## interstitial C at the interfaces of SiO2 with both polar surfaces of 4H-SiC, 4.5 Å inside the a-SiO2 layer, measured from interface 2 with the C-face (000-1) of 4H-SiC, charge +2: bonded to 1 O + 1 Si, charge -2: bonded to 1 O + 2 Si
DFT-r2SCAN results
remark: one site in one model; shallow levels aren't counted; includes a wider rearrangement of the stack
thermodynamically stable charge state with EF at the 4H-SiC valence band maximum: 1 e
lowest-formation-energy charge state at the 4H-SiC conduction band minimum: -1 e